Calculated properties

r²SCAN+rVV10 gives SnLa4Se2S (Imma) an incompressibility of 68 GPa.

r2SCAN meta-GGA predicts that Zn3Au6Ca2 (R-3c) has a N(E_F) with SOC of 0.32 per eV per atom.

r2SCAN meta-GGA gives K3Zr(SO4)F5·H2O (P21/c) a S 3p electron count per atom (filled states) of 1.2, a sulfur 3p band centre (filled states only, valence band top at zero) of -5.68 eV, an O 2p electron count per atom (filled states) of 4.9, an oxygen 2p band centre (filled states only, valence band top at zero) of -2.49 eV, a F 2p electron count per atom (filled states) of 5.6 and a fluorine 2p band centre (filled states only, valence band top at zero) of -2.52 eV.

r2SCAN meta-GGA gives La6RhAu2C (P21/c) an average net Bader charge per La atom of 1.28 e, an average net Bader charge per Rh atom of -1.71 e, an average net Bader charge per Au atom of -1.98 e and an average net Bader charge per C atom of -2.02 e.

r2SCAN meta-GGA predicts that YbCsP2O7 (P21/c) has a C11 of 63.5 GPa, a C12 of 27.5 GPa, a C13 of 25.6 GPa, a C22 of 80.7 GPa, a C23 of 22.8 GPa and a C33 of 110 GPa.

HSE06 hybrid DFT gives C18H14Cl2N2Zn (P-1) a calculated min. direct gap of 3.73 eV and a bandgap calculated with spin–orbit coupling (SOC) of 3.68 eV.

r2SCAN meta-GGA gives Ga2CuRuLa (P4/nmm) a formation energy per atom of -0.48 eV per atom.

r²SCAN+rVV10 shifted to the HSE06 gap predicts that Rb2B2S7 (C2/c) has an optical absorption edge at 1 μm⁻¹ (direct transitions only) of 3.98 eV, a calculated absorption onset energy minus bandgap of 0.15 eV, an optical absorption edge at 10 μm⁻¹ (direct transitions only) of 4.48 eV, an α_dir(589 nm) of 0.00 per μm and a η_max of an ideal 0.5 μm thick solar cell (direct transitions only) of 0.0 %.